According to DFT-PBE, Se (elemental selenium) in C2/m, no. 12 (P = 1.5 GPa) has a mean magnitude of the group velocity on the Fermi surface of 5.621 10⁵ m/s.